DFT results

ωB97M-V/SMD//B3LYP-D4 gives Si–O bond cleavage in SiF₃-OSiH₃ (a cluster model of SiO₂) by H₃PO₄ in aqueous solution (associative attack at 1 molar etchant, with 2 more water molecules included explicitly) (remark: this method missed its lab check) a gas-phase electronic contribution to ΔG‡ at 25 °C of -26.3 kJ mol⁻¹, an implicit-solvent correction to the activation free energy at 25 °C of 16.0 kJ mol⁻¹, a ΔZPE term of the free-energy barrier ΔG‡ at 25 °C of 4.7 kJ mol⁻¹, a thermal enthalpy contribution to ΔG‡ at 25 °C of -1.9 kJ mol⁻¹ and an entropic component of the activation free energy (−TΔS, 25 °C) of 56.5 kJ mol⁻¹.
optB88-vdW//rev-vdW-DF2 predicts that the reaction Al(C2H5)3* → Al(C2H5)2* + C2H5* on Al-terminated γ-TiAl(110) precovered with 8.8 Cl per nm² (surface cell area 1.37 nm²) (remark: the same calculation in rev-vdW-DF2 missed its lab check on clean surfaces' barriers; the surface itself rearranges; counts from the reactant's rearranged layer; the top may be too high, as its layer is in a higher form than the reactant's; the search may have missed a lower arrangement of the layer; may include a further rebuilding of the surface; the layer is metastable; any barrier to entering the layer is left out) has a transition-state energy relative to the gas-phase reactant of -0.45 eV.
HSE predicts that Os on Si's site in beta-Si3N4 (P63/m) (charge +1, spin 1/2, about Cs symmetry, nucleus: Si with 4 N at 1.73 to 1.75 Å, 3.26 Å from the atom with the most spin, mean of 2 alike) has a ∫(ρ↑ − ρ↓) dV over the atom's Voronoi cell of 0.008 electrons, a local s-channel spin population (PAW-sphere projection) of 0.003 electrons, a site-projected net spin of p character (PAW sphere) of 0.005 electrons and a Nd↑ − Nd↓ in the atom's PAW sphere of 0.001 electrons.
B3LYP-D4/C-PCM gives the GeH₂(OH)-SeGeH₃ cluster (model for GeSe) at the second transition state of aqueous Ge-Se bond cleavage by acid hydrolysis with H₃O⁺ (3 further explicit waters, etchant at 1 mol/L, associative path; at this point: Ge-O forms) (remark: the vibrations don't confirm a saddle) a d(Ge–Se) for the bond to the leaving group of 2.492 Å, a magnitude of the imaginary frequency ν‡ of 20 1/cm, a length of the forming Ge–O bond of 3.213 Å and a forming bond–leaving group bond angle of 176 deg.
PBEsol ΔSCF on r2SCAN geometries gives substitutional Hg on the Si site (Hg_Si) in 4H-silicon carbide (P6₃mc) (4H polytype, charge -2, on the Si site with 4 C at 1.89 to 1.90 Å, atom: C with 3 Si at 1.80 to 1.81 Å and 1 Hg at 2.18 Å, 2.2 Å from the defect) (remark: such values missed their lab check) a carbon 1s core-electron binding energy minus its value at the same site in the defect-free lattice of -1.63 eV and a C 1s core-level binding energy shift relative to the average over C sites in the perfect crystal of -1.60 eV.
r²SCAN predicts that an O atom (bonded to 3 Ga; 3.95 Å from the defect) at interstitial H (charge +1; as a hydroxyl; nearest metals Zn at 2.4 Å, Zn at 2.4 Å, Zn at 2.6 Å, Ga at 2.7 Å and Zn at 2.7 Å) in amorphous Ga-Zn oxide (Ga:Zn = 1:1) (remark: not checked against measurements; a learned potential made the glass; includes a lasting rearrangement of the glass; without the cell's charged background, about 0.2 eV higher per unit of positive charge; with the core hole its sign may differ) has an O 1s binding energy shift in the initial-state approximation, relative to the O mean in the pristine film of 1.11 eV and an initial-state ΔBE(O 1s) vs. the same atom without the defect of 0.03 eV.
PBEsol on HSE06 geometries gives Ca on Y's site in cubic Y2O3 (Ia-3) (charge 0, spin 1/2, on the Y site with 6 O at a mean 2.28 Å, about C1 symmetry, nucleus: O with 3 Y at 2.24 to 2.28 Å and 1 Ca at 2.37 Å, 2.96 Å from the atom with the most spin) (remark: a lower, rearranged state exists) a Fermi contact hyperfine coupling a_iso of ¹⁷O of -1.91 MHz, a uniaxial hyperfine constant b of the oxygen-17 nucleus (A∥ = a + 2b) of -7.60 MHz, an e²qQ/h for ¹⁷O of 1.03 MHz and a ∫(ρ↑ − ρ↓) dV over the atom's Voronoi cell of 0.051 electrons.
HSE predicts that substitutional Ca on the Mg site (Ca_Mg) in MgSe₈Zn₇ (F-43m) (alloy with an ordered atomic arrangement) has a d_min(Ca–Se), q = 0 of 2.73 Å and a Ca dopant offset from the lattice site at q = 0 of 0.02 Å.
HSE06-D3(BJ)//r2SCAN+rVV10 predicts that the reaction H2O(g) → OH* + H* (dissociative adsorption; OH goes to the In atom and H to the N atom) at two bonded surface atoms (bare In and bare N) on clean (11-20)-oriented InN surface (1.40 nm² surface cell) (remark: r2SCAN+rVV10 missed its lab check on barriers; a higher saddle may lie on the way) has a transition-state energy relative to the adsorbed state of 0.92 eV, a TS energy vs. separated reactants of -0.43 eV and a backward reaction barrier of 1.17 eV.
ωB97M-V/SMD//B3LYP-D4 with no outer waters predicts that the aqueous conversion of [Sb(C2H3O2)2(OH)(H2O)] (seesaw, singlet, ligand bound by 2 carboxyl O) to [Sb(C2H3O2)2(OH)] (seesaw, singlet, ligand bound by 3 carboxyl O) (balanced by liquid water; ligand, in any protonation state: acetate) (remark: not checked against measurements) has a standard Gibbs energy change at 25 °C of -17.8 kJ mol⁻¹.
B3LYP-D4/C-PCM predicts that the second transition state in the aqueous cleavage of the Si-N bond of SiF-NH at a corner of the cage Si4(NH)6, whose other corners bear H (a cluster model of silicon nitride) by F⁻ (3 further explicit waters, etchant at 1 mol/L, associative path; at this point: H transfer) has a magnitude of the imaginary frequency ν‡ of 1048 1/cm.
rev-vdW-DF2 predicts that the reaction Rh(MeCp)(chd)* → Rh(cyclo[C(CH2)CHCHCHCH])(chd)* + H* on Rh(211) precovered with 7.9 NH per nm² (1.78 nm² cell, chd: 1,3-cyclohexadiene) (remark: this method missed its lab check on clean surfaces' barriers) has an ETS − EIS, with the adsorbed reactant as initial state of 1.51 eV and a transition-state energy relative to the gas-phase reactant of 0.51 eV.
LC-ωPBE-D3(BJ)/SMD//B3LYP-D4 predicts that the aqueous oxidation of the Si-H bond of Si(CH3)3-H (a cluster model of hydrogen-rich SiC or SiCO) by HO2⁻ (3 further explicit waters, etchant at 1 mol/L, multistep oxidation) (remark: this method missed its lab check) has a Gibbs free energy barrier at 25 °C (largest rise from the reactants or any preceding minimum) of 135.8 kJ mol⁻¹ and a log10 of the Eyring rate constant per bond (s⁻¹) at 25 °C and 1 M etchant of -11.0.
r2SCAN+rVV10 gives polar o-HfO₂ with 12.5% of the cations replaced by Ho and 3.12% of the O sites left vacant as compensation (zero external stress, one special quasi-random Hf₂₈Ho₄O₆₂ cell, domain-wall-free switching with interchange of the spacer and polar layers) (remark: this method missed its lab check; real films switch at far lower fields) an Ec,int from the path's maximum slope, forward direction of 9.5 MV/cm and an intrinsic Ec from the steepest slope of the path (backward) of 3.8 MV/cm.
r2SCAN+rVV10 gives a Cl atom (in Cl3Si; bonded to Si; one of 2 alike) of reacted Si2Cl6 (split into Cl3Si (on Pd), 2 × Cl (on Pd) and ClSi (on Pd)) on pristine Pd(111) (coverage 0.95 × 10¹⁴ cm⁻²) (remark: other products may be lower) a Cl–Si bond length of 2.10 Å and a vertical offset Δz from the highest non-H atom of the pre-adsorption surface of 3.0 Å.
PW6B95-D3(BJ)//ωB97X-D3(BJ) gives vapor-phase HBr addition to RuOF₄ producing Ru(OH)BrF₄ (remark: not checked against measurements; spin-contaminated; a far lower saddle may exist) an enthalpy of activation at 298 K (singlet pathway, from separated reactants) of 124.8 kJ mol⁻¹.
TASK predicts that a normal Si–Si bond carrying an added N atom close to the Si(001)/Si₄O₅N₂ interface (at a depth of 1.0 Å in the Si from interface 1) (remark: one site in one model; the same calculation in HSE06 missed its lab check) has a thermodynamic transition level ε(0/-1) relative to the Si valence band maximum of 0.11 eV.
harmonic transition-state theory on rev-vdW-DF2 predicts that the dissociation step *CH₃CH → *CH₃ + *CH on the (0001) facet of Ti₅Si₃ terminated by both Si and Ti (remark: this method missed its lab check on barriers; the program warned about an electronic state) has a log10 of the forward rate coefficient in s⁻¹ at 200 °C of 2.1, a log10 of the forward rate coefficient in s⁻¹ at 300 °C of 4.3, a log10 of the forward rate coefficient in s⁻¹ at 400 °C of 5.8 and a log10 of the site-normalized backward rate constant in s⁻¹ at unit coverages, 300 °C of -3.9.
r2SCAN+rVV10 predicts that α-quartz SiO2(10-10) with 7.6 vicinal silanols per nm², after adsorbing 6.1 HCl per nm² (1.31 nm² cell) has a Q_Bader (mean) of added H bound to 1 Cl of 0.38 e and a mean bonded H-Cl interatomic distance, added H attached to 1 Cl of 1.319 Å.
r2SCAN+rVV10 gives the added Co atom (originally bonded to 4 Cl) carrying 1 HCOO (the surface has 1 Cl fewer) on CoCl₂(10-14) with one added CoCl₂ unit (1.49 nm² surface cell) an atomic charge of Co from Bader analysis of 1.22 e, a Q_Bader(ligands, total) of -0.70 e, an outward displacement of the Co atom of 0.34 Å, a length of the shortest bond between Co and a surface atom of 2.28 Å and a remaining back-bond count of the Co atom to the surface of 2.
r2SCAN-D4/SMD//B3LYP-D4 gives the aqueous cleavage of the Si-N bond of Si(NH2)(OH)2-N(SiH3)2 (a cluster model of silicon nitride) by H2F3⁻ (3 further explicit waters, etchant at 1 mol/L, an alternative to the lowest path found, associative path) (remark: this method missed its lab check; ωB97M-V's Si-N barriers are far below those from measured etch rates) a Gibbs free energy barrier at 25 °C (largest rise from the reactants or any preceding minimum) of 28.7 kJ mol⁻¹.
r2SCAN+rVV10//rev-vdW-DF2 gives Cu(C₂H₅)* on Al/Cu-terminated η2-CuAl(001), Miller indices in the b < c < a setting (remark: the same calculation in rev-vdW-DF2 missed its lab check) a formation energy relative to Cu(s), CH₄(g) and H₂(g) of 1.32 eV.
r²SCAN predicts that an In atom (bonded to 6 O; 3.78 Å from the defect) at an O vacancy with one H 2.9 Å away (charge -1; as H on metal; the missing O was bonded to 1 In and 2 Ga; the metals nearest to the vacant site are Ga at 1.4 Å, Ga at 1.6 Å, In at 2.2 Å, Ga at 2.8 Å and Ga at 3.5 Å) in a-InGaZnO (In:Ga:Zn = 2:3:1) (remark: not checked against measurements; a learned potential made the glass; metals trap two of the electrons, and in HSE06 such forms are almost never as stable as charge +1; without the cell's charged background, about 0.2 eV higher per unit of positive charge; with the core hole its sign may differ) has an In 1s binding energy shift in the initial-state approximation, relative to the In mean in the pristine film of -0.47 eV and an initial-state ΔBE(In 1s) vs. the same atom without the defect of -0.13 eV.
PBEsol on r2SCAN geometries gives the recoil ejection of Cl from the surface of hydroxylated monoclinic HfO2(001), with 7.6 bridging OH per nm², then modified (added HCl: 0.9 per nm²) (topmost Cl, bonded to 1 surface Hf atom, initial velocity along the outward normal, 1.06 nm² supercell, T = 0 K) (remark: not checked against measurements) an unrelaxed removal energy of neutral Cl (all atoms fixed) of 5.75 eV.